First-principles data

compound & space group & system & theory & result \\
\hline
GaAl3N4 & Pmn21 & C on N's site & r2SCAN, against HSE06's band edges & acceptor energy level EA measured from the top of the valence band 1.82 eV; distance of the deepest charge transition level from the closer band edge 1.82 eV; E_peak of the acceptor emission 2.50 eV; classical carrier capture barrier ΔEb 2.39 eV \\
LaCu5Sn & #62 & - & DFT (r2SCAN) & formation energy of the most stable exchange antisite pair 1.08 eV \\